Task: estimate the r²SCAN result for a (001) thin film of PbBa<sub>4</sub>At<sub>4</sub> (~11 Å thick, indexed on the ordered crystal's axes, outermost At replaced by Cl).
Answer: E<sub>vac</sub> − E<sub>CBM</sub> 1.82 eV

Q: What does rVV10 give for a two-dimensional (2D) nanosheet of In<sub>2</sub>SeS (space group P6<sub>3</sub>mc) (2-layer slab)?
A: The E<sub>vac</sub> − E<sub>CBM</sub> is 4.94 eV.

Q: What does r²SCAN give for the (001) surface of CaMgGe (space group Pnma) (16.6 Å film)?
A: The E<sub>vac</sub> − E<sub>CBM</sub> is 2.28 eV.

Task: estimate the LDA result for a (11-20)-oriented surface of SnGe<sub>4</sub>S<sub>2</sub>Se<sub>3</sub> (space group R3m) (d<sub>slab</sub> = 5.9 Å) (remark: doubtful: the cells may differ in a second way, such as a distortion that only some of them made, so their differences needn't come from the stated change).
Answer: E<sub>vac</sub> − E<sub>CBM</sub> 4.41 eV

Task: estimate the HSE06 result for the (11-20) surface of SrIrCoO6 (space group P312) (5.1 Å film).
Answer: E<sub>vac</sub> − E<sub>CBM</sub> 5.40 eV

Q: What does HSE06 give for a (001)-oriented surface of NbInO<sub>4</sub> (space group P2/c) (d<sub>slab</sub> = 5.1 Å)?
A: The E<sub>vac</sub> − E<sub>CBM</sub> is 3.78 eV.

Q: What does HSEsol give for a (010)-oriented surface of Sr<sub>4</sub>O<sub>3</sub>F<sub>2</sub> (space group C2/m) (d<sub>slab</sub> = 5.4 Å)?
A: The E<sub>vac</sub> − E<sub>CBM</sub> is 1.38 eV.

Q: What does rev-vdW-DF2 give for a (001)-oriented surface of Li<sub>2</sub>O (space group Pnma) (d<sub>slab</sub> = 8.7 Å)?
A: The E<sub>vac</sub> − E<sub>CBM</sub> is 1.51 eV.

Task: estimate the HSEsol result for the (010) surface of K2AuAgO4 (space group Amm2) (8.6 Å film).
Answer: E<sub>vac</sub> − E<sub>CBM</sub> 3.02 eV

Task: estimate the optB86b-vdW result for a (001)-oriented surface of SiGe (space group P4<sub>1</sub>22) (hydrogen-terminated film, 6.9 Å thick).
Answer: E<sub>vac</sub> − E<sub>CBM</sub> 3.65 eV

Q: What does HSEsol give for a (010)-oriented surface of Ga<sub>2</sub>In<sub>2</sub>BAs<sub>5</sub> (space group Cm) (d<sub>slab</sub> = 4.0 Å)?
A: The E<sub>vac</sub> − E<sub>CBM</sub> is 3.60 eV.

Q: What does mBEEF give for a (11-20)-oriented surface of PdPtSrO<sub>6</sub> (space group P312) (d<sub>slab</sub> = 5.2 Å)?
A: The E<sub>vac</sub> − E<sub>CBM</sub> is 6.18 eV.

Task: estimate the rev-vdW-DF2 result for a (001) thin film of PbCl<sub>2</sub> (~9 Å thick, outermost Cl replaced by Br).
Answer: E<sub>vac</sub> − E<sub>CBM</sub> 3.67 eV

Q: What does HSE06+D3 give for a two-dimensional (2D) nanosheet of CdCa<sub>2</sub>I<sub>6</sub> (space group C2/m) (1 layer thick)?
A: The E<sub>vac</sub> − E<sub>CBM</sub> is 3.40 eV.

Q: What does PBEsol give for a (0001)-oriented surface of Li<sub>3</sub>As (space group P6<sub>3</sub>/mmc) (d<sub>slab</sub> = 11.7 Å)?
A: The E<sub>vac</sub> − E<sub>CBM</sub> is 1.97 eV.

Q: What does r²SCAN give for a (001)-oriented surface of ZnO (space group Pbca) (d<sub>slab</sub> = 8.4 Å)?
A: The E<sub>vac</sub> − E<sub>CBM</sub> is 4.53 eV.
Experiment gives ZnO (P63mc) an electron affinity of 4.2 eV (approximate value).

Task: estimate the HSE06 result for a (100)-oriented surface of GaFrP (space group Immm) (d<sub>slab</sub> = 7.7 Å).
Answer: E<sub>vac</sub> − E<sub>CBM</sub> 2.22 eV

Task: estimate the r²SCAN+rVV10 result for the (110) surface of CsLiSeO4 (space group F-43m) (5.8 Å film).
Answer: E<sub>vac</sub> − E<sub>CBM</sub> 1.01 eV

Q: What does PBEsol give for a (110)-oriented surface of Al<sub>2</sub>Sr<sub>3</sub>Ge<sub>4</sub> (space group C2/m) (d<sub>slab</sub> = 3.9 Å)?
A: The E<sub>vac</sub> − E<sub>CBM</sub> is 2.83 eV.

Q: What does r²SCAN+rVV10 give for a (010)-oriented surface of BiIn<sub>2</sub>IrO<sub>8</sub> (space group Cmmm) (d<sub>slab</sub> = 10.4 Å) (remark: not the ground state)?
A: The E<sub>vac</sub> − E<sub>CBM</sub> is 6.34 eV.

Q: What does r²SCAN give for a (10-10)-oriented surface of BeCs<sub>4</sub>P<sub>2</sub> (space group R-3m) (d<sub>slab</sub> = 8.6 Å)?
A: The E<sub>vac</sub> − E<sub>CBM</sub> is 0.94 eV.

Q: What does WC give for a (100)-oriented surface of SbAlTe<sub>3</sub> (space group P-1) (d<sub>slab</sub> = 8.1 Å)?
A: The E<sub>vac</sub> − E<sub>CBM</sub> is 4.12 eV.

Task: estimate the HSE06 result for a (10-10)-oriented surface of LiF<sub>2</sub>H (space group R-3m) (d<sub>slab</sub> = 4.3 Å).
Answer: E<sub>vac</sub> − E<sub>CBM</sub> 1.61 eV

Q: What does SCAN+rVV10 give for a (100)-oriented surface of Au<sub>2</sub>SrSiSe<sub>4</sub> (space group I222) (d<sub>slab</sub> = 13.1 Å)?
A: The E<sub>vac</sub> − E<sub>CBM</sub> is 3.69 eV.